{"formula": "alpha-thallium metal (0001)", "case": "5.6 Å film", "xc": "PBEsol", "electronic density of states near the Fermi level (within about 0.2 eV) [states/eV per atom]": 0.936}
{"formula": "rutile-type tungsten(IV) oxide (001)", "case": "6.7 Å film", "xc": "LDA", "electronic density of states near the Fermi level (within about 0.2 eV) [states/eV per atom]": 0.181}
{"formula": "Co2PtAl", "sg": "I4/mmm, No. 139", "xc": "PBEsol", "electronic density of states near the Fermi level (within about 0.2 eV) [states/eV per atom]": 1.087, "average Fermi velocity [10⁵ m/s]": 2.466, "spin polarization near E_F [%]": -58.01, "largest atomic spin magnetic moment [Bohr magnetons]": 1.293}
{"formula": "InBi", "case": "(100) film, about 7 Å thick", "xc": "optB88-vdW", "electronic density of states near the Fermi level (within about 0.2 eV) [states/eV per atom]": 0.616}
{"formula": "TiMoN2", "sg": "P-3m1, No. 164", "xc": "AM05", "electronic density of states near the Fermi level (within about 0.2 eV) [states/eV per atom]": 0.266, "average Fermi velocity [10⁵ m/s]": 3.726}
{"formula": "VFeCoAl", "sg": "F-43m", "case": "(110) surface, 5.9 Å film", "xc": "LDA", "electronic density of states near the Fermi level (within about 0.2 eV) [states/eV per atom]": 0.830, "largest atomic spin magnetic moment [Bohr magnetons]": 0.001}
{"formula": "Ni2In3 (10-10)", "sg": "P-3m1, No. 164", "case": "11.3 Å film", "xc": "PBE", "electronic density of states near the Fermi level (within about 0.2 eV) [states/eV per atom]": 0.495}
{"formula": "rock-salt TiN", "sg": "Fm-3m", "case": "(001) surface, 6.4 Å film", "xc": "PBE", "electronic density of states near the Fermi level (within about 0.2 eV) [states/eV per atom]": 0.401}
{"formula": "Al", "case": "(001) film, about 10 Å thick", "xc": "LDA", "electronic density of states near the Fermi level (within about 0.2 eV) [states/eV per atom]": 0.485}
{"formula": "LaCuSbO (101)", "sg": "P4/nmm, No. 129", "case": "7.6 Å film", "xc": "revPBE", "electronic density of states near the Fermi level (within about 0.2 eV) [states/eV per atom]": 0.334}
{"formula": "HfNbN2 (11-20)", "sg": "P-6m2, No. 187", "case": "6.1 Å film", "xc": "PBE", "electronic density of states near the Fermi level (within about 0.2 eV) [states/eV per atom]": 0.492}
{"formula": "NbW2S6", "sg": "Cm", "case": "sheet, 1 layer", "xc": "LDA", "electronic density of states near the Fermi level (within about 0.2 eV) [states/eV per atom]": 0.356}
{"formula": "TaWMo (11-20)", "sg": "P3m1, No. 156", "case": "9.1 Å film", "xc": "PBE", "electronic density of states near the Fermi level (within about 0.2 eV) [states/eV per atom]": 0.730}
{"formula": "Cu3Al2", "case": "(001) surface slab, about 8 Å thick ({210} on the underlying cubic axes)", "xc": "PBEsol", "electronic density of states near the Fermi level (within about 0.2 eV) [states/eV per atom]": 0.340}
{"formula": "rutile iridium dioxide (001)", "case": "7.9 Å film", "xc": "PBE", "electronic density of states near the Fermi level (within about 0.2 eV) [states/eV per atom]": 0.852}
{"formula": "AlCu (001)", "sg": "Pmmn, No. 59", "case": "15.5 Å film", "xc": "PBE+D4", "electronic density of states near the Fermi level (within about 0.2 eV) [states/eV per atom]": 0.356}